DFT results

amorphous In-Ga oxide (In:Ga = 3:1), O atom (bonded to 2 In and 1 Ga at 1.81 to 2.18 Å), defect-free, quenched sample 8 | DFT-r2SCAN (remark: such values missed their lab check; a learned potential made the glass) | ¹⁷O C_Q: 2.96 MHz | electric field gradient asymmetry parameter: 0.74
amorphous gallium zinc oxide with an atomic Ga:Zn ratio of 2:1, O atom (bonded to 1 Ga and 2 Zn; 2.50 Å from the defect) at an O vacancy holding two H (charge 0; as two H on metals; the missing O was bonded to 2 Ga and 2 Zn; nearest metals Ga at 2.2 Å, Ga at 2.4 Å, Zn at 2.5 Å, Zn at 2.6 Å and Ga at 3.6 Å) | LAK on r2SCAN geometries (remark: such values missed their lab check; a learned potential made the glass) | ¹⁷O C_Q: 4.97 MHz
non-crystalline InGaZnO4, O atom (neighbours Ga at 1.85 Å (which has 4 O), Zn at 2.01 Å (2 O), In at 2.11 Å (5 O); 3.26 Å from the defect) at an O vacancy with one H 2.2 Å away (charge -1; as H on metal; the missing O was bonded to 1 Ga and 2 Zn; the metals nearest to the vacant site are Zn at 1.6 Å, Ga at 1.7 Å, Zn at 1.7 Å, Zn at 2.7 Å and Zn at 3.3 Å) | LAK on r2SCAN geometries (remark: such values missed their lab check; a learned potential made the glass; it may ionize in a larger cell; metals trap two of the electrons, and in HSE06 such forms are almost never as stable as charge +1) | ¹⁷O C_Q: 5.49 MHz | electric field gradient asymmetry parameter: 0.23
amorphous In-Ga-Zn oxide (In:Ga:Zn = 1:3:6), O atom (bonded to 1 In, 1 Ga and 2 Zn; 3.93 Å from the defect) at interstitial H (charge -1; as a hydroxyl; nearest metals Zn at 2.5 Å, Zn at 2.6 Å, In at 2.7 Å, In at 2.8 Å and In at 3.1 Å) | HSE06 on r2SCAN geometries (remark: such values missed their lab check; a learned potential made the glass; metals trap two of the electrons, and in HSE06 such forms are almost never as stable as charge +1) | ¹⁷O C_Q: 2.60 MHz